Q: What does MACE-MPA-0 (machine-learned potential) give for Ni4Sb3S5 (space group R3)?
A: The bulk modulus is 92 GPa.

Task: estimate the PET-OMat-S (machine-learned potential) result for Pt2PdFe (space group P4/mmm) (remark: not the ground state).
Answer: bulk modulus 183 GPa

Q: What does AM05 give for rock-salt SnSb (space group Fm-3m)?
A: The bulk modulus is 60 GPa.

Q: What does PET-OMat-S (machine-learned potential) give for Pt2Co3Fe (space group P3m1)?
A: The bulk modulus is 198 GPa.

Q: What does PET-OMat-S+D3(BJ) (machine-learned potential) give for WMo3S8 (space group P-6m2)?
A: The bulk modulus is 59 GPa.

Task: estimate the MACE-MPA-0 (machine-learned potential) result for NiCo2PtSi4 (space group Pm).
Answer: bulk modulus 182 GPa

Q: What does DFT (LDA) give for fluorite-type CoSi2 (space group Fm-3m)?
A: The bulk modulus is 202 GPa.
As measured, CoSi2 (Fm-3m) has a bulk modulus of 158 GPa (298 K, 660 Å film on Si(100), from fitted C11 and C12, Brillouin scattering).

Q: What does PET-OMat-S (machine-learned potential) give for Fe4Co3Ni (space group Im-3m)?
A: The bulk modulus is 167 GPa.